| crystal | space group | case | method | remark | substitution energy [eV] |
|---|---|---|---|---|---|
| monoclinic yttrium oxide | - | substitutional lead impurity at the yttrium site (site 2 of 3), 1 out of 12 | PBEsol | - | 7.4 |
| RbMg₄Sb₃ | R3̄m | substitutional indium impurity at the magnesium site (4-fold site), 1 out of 16 | LAK | doubtful: it includes the strain energy of another functional's geometry | 1.0 |
| OsSbTe | P21/c | Ru substituting for Os, 1 in 16 | AM05 | doubtful: it includes the strain energy of another functional's geometry | -0.7 |
| FeCoNiB₃ | Cm | substitutional copper impurity at the nickel site (site 2 of 2), 1 out of 6 | PBEsol | - | 1.3 |
| tetragonal yttrium dicarbide | - | substitutional niobium impurity at the yttrium site, 1 out of 8 | r²SCAN+D3(BJ) | - | 2.8 |
| SnSi₃C₂Ge₂ | Pm | substitutional niobium impurity at the tin site (site 1 of 2), 1 out of 4 | HSE06 | doubtful: it includes the strain energy of another functional's geometry | 0.7 |
| Sc₂PBi | P6₃/mmc | substitutional antimony impurity at the bismuth site, 1 out of 8 | OFR2 | doubtful: it includes the strain energy of another functional's geometry | -0.5 |
| Li₂PdTeO₆ | R3 | substitutional antimony impurity at the tellurium site, 1 out of 4 | HSE06 | doubtful: it includes the strain energy of another functional's geometry | 1.2 |
| Cr₄VTe₈ | P3̄m1 | substitutional cadmium impurity at the chromium site (8-fold site), 1 out of 8 | PBEsol | - | 0.3 |
| Zn3Mo2O9 | P21/m | Ag substituting for Mo (site 2 of 2), 1 in 4 | r²SCAN+rVV10 | doubtful: it includes the strain energy of another functional's geometry | 13.8 |
| Mo₃ReS₄Se₄ | P3m1 | substitutional iodine impurity at the selenium site (site 3 of 4), 1 out of 12 | PET-MAD-S 1.6 (machine-learned potential) | doubtful: it includes the strain energy of another functional's geometry | 1.5 |
| Sn₅Te₇ | P3̄m1 | substitutional bismuth impurity at the tin site (site 2 of 3), 1 out of 15 | rVV10 | - | 0.0 |
| Hf₆Zr₂N | Fm3̄m | substitutional molybdenum impurity at the hafnium site, 1 out of 24 | vdW-DF3-opt1 | doubtful: it includes the strain energy of another functional's geometry | 0.9 |
| TiNb3Co8 | P3m1 | Zr substituting for Nb (next to 12 Co and 4 Nb), 1 in 9 | PBEsol | - | -0.4 |
| Sc₃PdAl₃Si₂ | P31m | substitutional arsenic impurity at the silicon site, 1 out of 6 | r²SCAN+rVV10 | - | -0.4 |
| AuAg₂GeSe₄ | I4̄ | substitutional cadmium impurity at the silver site (site 2 of 2), 1 out of 8 | PBEsol | - | -1.0 |
| PdAu7 | Fm-3m | Cd substituting for Pd, 1 in 4 | r2SCAN | - | -0.1 |
| Pt₂Ni₂Cu₂Al₉ | P3̄m1 | substitutional gallium impurity at the aluminum site (next to 6 Ni), 1 out of 27 | optB88-vdW | doubtful: it includes the strain energy of another functional's geometry | 0.5 |
| Ta₂W₂S₇Te | P1 | substitutional scandium impurity at the tantalum site (4-fold site), 1 out of 4 | rVV10 | doubtful: it relaxed to a cell whose proportions differ from the given one's by over 8% | -0.4 |
| In₇P₅As₂ | I4̄m2 | substitutional zinc impurity at the indium site (site 2 of 4), 1 out of 14 | PBEsol | - | 0.6 |
| chalcopyrite-type zinc tin phosphide | - | substitutional niobium impurity at the tin site, 1 out of 8 | WC | doubtful: it includes the strain energy of another functional's geometry | 0.7 |
| ScAlN₂ | C2/m | substitutional carbon impurity at the nitrogen site (site 1 of 4), 1 out of 16 | LDA | doubtful: it includes the strain energy of another functional's geometry | 4.7 |
| Ba₅Sr₄Ca₄ | P1̄ | substitutional magnesium impurity at the strontium site, 1 out of 8 | HSE06 | - | 0.2 |
| Li2ThTl2S4 | C2/m | Cl substituting for S (next to 1 Li), 1 in 16 | r²SCAN+rVV10 | doubtful: it includes the strain energy of another functional's geometry | 0.6 |
| TiPd₂ | I4/mmm | substitutional germanium impurity at the palladium site, 1 out of 18 | SevenNet-0 (machine-learned potential) | - | 0.0 |
| ZnGa2SSe3 | P1 | Au substituting for Zn, 1 in 5 | PET-OMat-S (machine-learned potential) | - | 1.9 |
| Ti₂Mo₂SeTe₇ | P3m1 | substitutional bismuth impurity at the tellurium site (site 2 of 7), 1 out of 21 | r²SCAN+rVV10 | - | 1.5 |
| cesium nonachlorodibismuthate | P321 | substitutional antimony impurity at the bismuth site, 1 out of 4 | PBEsol | - | 0.4 |
| GeSi₅ | P6̄m2 | substitutional arsenic impurity at the silicon site (site 2 of 5), 1 out of 40 | WC | doubtful: it includes the strain energy of another functional's geometry | 0.3 |
| Pd₂NiZn | P4/mmm | substitutional aluminum impurity at the zinc site, 1 out of 8 | PBEsol | - | -1.2 |
| Na3Sn2F6Cl | R-3c | Ca substituting for Na (site 2 of 2), 1 in 6 | SevenNet-l3i5 (machine-learned potential) | - | -1.7 |
| Ba₂IrO₄ | I4/mmm | substitutional tellurium impurity at the iridium site, 1 out of 5 | optB86b-vdW | doubtful: it includes the strain energy of another functional's geometry | -1.0 |